## BaMgZnBi2 [P3m1]
HSE06 results
calculated band gap: 0.00 eV

## perovskite KNiF3 [Pm-3m], double counting: following, kelvin: 600
PBEsol+DMFT at 600 K, paramagnetic results
E_g (DMFT, paramagnetic): 7.2 eV
largest screened local moment along one axis from paramagnetic DMFT: 1.9 μB
largest instantaneous local magnetic moment along one axis from DMFT: 1.95 μB
experiment: KNiF3 (cubic perovskite, Pm-3m): band gap = 6.2 eV (approximate value)

## Ba2Pd15Ag2 [R-3m]
r²SCAN results
K_0: 121 GPa

## CsOs(PO4)2 [C2/m]
r²SCAN results
crystallographic density D_x: 4.52 g/cm^3
decomposition energy (negative if stable): -7 meV per atom
cohesive energy: 5.21 eV/atom